Calculated properties

DFT (r2SCAN) gives YMg5Ir2 (Immm) a mean Y Bader volume of 17.7 Å³, a mean Mg Bader volume of 8.5 Å³ and a mean Ir Bader volume of 51.5 Å³.
DFT (r2SCAN) predicts that tetragonal CaZn₁₂ (I4/mmm) has a mean Ca Bader volume of 13.7 Å³ and a mean Zn Bader volume of 15.5 Å³.
r2SCAN+U+rVV10 gives K2NaVI6 (R-3) a mean K Bader volume of 24.4 Å³, a mean Na Bader volume of 9.9 Å³, a mean V Bader volume of 11.7 Å³ and a mean I Bader volume of 51.4 Å³.
r2SCAN+rVV10 gives AuZnBi (R-3m) a mean Au Bader volume of 25.0 Å³, a mean Zn Bader volume of 14.8 Å³ and a mean Bi Bader volume of 29.0 Å³.
DFT (r2SCAN) predicts that Y3Ni2 (Cmmm) has a mean Y Bader volume of 22.5 Å³ and a mean Ni Bader volume of 23.4 Å³.
DFT (r2SCAN) gives AgMgVO4 (I-4) a mean Ag Bader volume of 21.8 Å³, a mean Mg Bader volume of 5.3 Å³, a mean V Bader volume of 7.3 Å³ and a mean O Bader volume of 17.8 Å³.
r2SCAN+U gives tetragonal Mg₁₄CoMnO₁₆ (P4/mmm) a mean Mg Bader volume of 4.5 Å³, a mean Co Bader volume of 8.8 Å³, a mean Mn Bader volume of 8.9 Å³ and a mean O Bader volume of 13.8 Å³.
DFT (r2SCAN) gives tetragonal SrPd₃Si (P4/nmm) a mean Sr Bader volume of 17.4 Å³, a mean Pd Bader volume of 21.1 Å³ and a mean Si Bader volume of 14.0 Å³.
DFT (r2SCAN) gives hexagonal LaNi₃Zn₂ (P6/mmm) a mean La Bader volume of 20.7 Å³, a mean Ni Bader volume of 14.8 Å³ and a mean Zn Bader volume of 13.2 Å³.
DFT (r2SCAN) gives orthorhombic CaPtSi₂ (Cmcm) a mean Ca Bader volume of 12.7 Å³, a mean Pt Bader volume of 25.4 Å³ and a mean Si Bader volume of 17.2 Å³.
DFT (r2SCAN) predicts that monoclinic Y₂Zr₄In₃N₃ (C2/c) has a mean Y Bader volume of 15.7 Å³, a mean Zr Bader volume of 15.2 Å³, a mean In Bader volume of 29.8 Å³ and a mean N Bader volume of 13.7 Å³.
DFT (r2SCAN) predicts that NaZn5 (P6/mmm) has a mean Na Bader volume of 9.0 Å³ and a mean Zn Bader volume of 18.1 Å³.
r2SCAN+rVV10 predicts that orthorhombic AgHgCl (Pmn2₁) has a mean Ag Bader volume of 18.5 Å³, a mean Hg Bader volume of 26.6 Å³ and a mean Cl Bader volume of 25.3 Å³.
r2SCAN+rVV10 predicts that tetragonal SnBi₂As₃ (I4/mmm) has a mean Sn Bader volume of 23.0 Å³, a mean Bi Bader volume of 25.7 Å³ and a mean As Bader volume of 26.4 Å³.
DFT (r2SCAN) gives trigonal ordered Cs₁.₅Na₀.₅ZnF₄ (P3̄m1) a mean Cs Bader volume of 34.3 Å³, a mean Na Bader volume of 8.2 Å³, a mean Zn Bader volume of 11.3 Å³ and a mean F Bader volume of 17.1 Å³.
DFT (r2SCAN) predicts that rhombohedral LaCoNi₂ (R3̄m) has a mean La Bader volume of 22.8 Å³, a mean Co Bader volume of 15.8 Å³ and a mean Ni Bader volume of 15.9 Å³.